When ordered BeTe₀.₅S₀.₅ (P2/m) is calculated with MACE-MPA-0+D3(BJ) (machine-learned potential), the VRH shear modulus G is 24.15 GPa, the modulus of elasticity (Hill average) is 58.80 GPa, the ω_max(Γ) of the simulation cell is 579.9 cm^-1, the mixing enthalpy with respect to R-3m BeTe and R-3m BeS is 34.25 meV atom⁻¹ and the Poisson's ratio (Voigt–Reuss–Hill average) is 0.217.

When ordered MgSe₀.₄Te₀.₆ (I-4m2) is calculated with vdW-DF-C09, the VRH shear modulus G is 13.50 GPa, the modulus of elasticity (Hill average) is 36.46 GPa, the elastic constant C11 is 62.84 GPa, the elastic constant C12 is 25.90 GPa and the elastic constant C13 is 35.52 GPa.

When BaCaSi (Pnma) is calculated with r2SCAN, the VRH shear modulus G is 20.35 GPa, the modulus of elasticity (Hill average) is 50.76 GPa, the Poisson's ratio (Voigt–Reuss–Hill average) is 0.247, the longitudinal wave speed cL in a polycrystal is 4.198 km s⁻¹ and the transverse elastic wave velocity in the polycrystal is 2.433 km s⁻¹.

We ran MACE-MPA-0 (machine-learned potential) on TiCu₄Al (Cmmm) and found that its VRH shear modulus G is 55.34 GPa, its modulus of elasticity (Hill average) is 147.8 GPa, its Poisson's ratio (Voigt–Reuss–Hill average) is 0.335, its longitudinal wave speed cL in a polycrystal is 5.632 km s⁻¹, its transverse elastic wave velocity in the polycrystal is 2.806 km s⁻¹ and its θD from elastic constants is 399.1 K.

We ran PET-MAD-S 1.6+D3(BJ) (machine-learned potential) on ordered Zn₀.₂₅Cd₀.₇₅S₀.₅Te₀.₅ (Cm) and found that its VRH shear modulus G is 17.39 GPa, its modulus of elasticity (Hill average) is 46.86 GPa, its Poisson's ratio (Voigt–Reuss–Hill average) is 0.347, its longitudinal wave speed cL in a polycrystal is 3.702 km s⁻¹, its transverse elastic wave velocity in the polycrystal is 1.792 km s⁻¹ and its θD from elastic constants is 198.2 K.

When Li₂LuAlO₄ (I-42m) is calculated with PET-OMAD-S (machine-learned potential) (remark: doubtful: it relaxed to a cell whose proportions differ from the given one's by over 8%), the VRH shear modulus G is 48.83 GPa, the modulus of elasticity (Hill average) is 123.2 GPa, the elastic constant C11 is 232.8 GPa, the elastic constant C12 is 79.13 GPa, the elastic constant C13 is 62.91 GPa and the elastic constant C33 is 67.55 GPa.

When TlGeGaF₆ (P3) is calculated with PBEsol, the VRH shear modulus G is 9.30 GPa, the modulus of elasticity (Hill average) is 24.28 GPa, the elastic constant C11 is 53.14 GPa, the elastic constant C12 is 36.93 GPa and the elastic constant C13 is 9.15 GPa.

When ZrAu2Al (P63/mmc) is calculated with PET-OMat-S (machine-learned potential), the VRH shear modulus G is 43.86 GPa, the modulus of elasticity (Hill average) is 118.5 GPa, the elastic constant C11 is 183.8 GPa, the elastic constant C12 is 112.9 GPa, the elastic constant C13 is 98.74 GPa and the elastic constant C33 is 205.7 GPa.